fluorinated anatase TiO2(001), with 4.7 terminal F per nm², etch step HF(g) → F (on 1 Ti) + H (on 1 O) (HF splitting its H-F bond, starting over Ti and O), 1.28 nm^2 surface supercell by r²SCAN+rVV10 -> F-H distance at the transition state (a bond that the reaction breaks) 1.04 Å, lower bound on the transition state's imaginary frequency 240 cm-1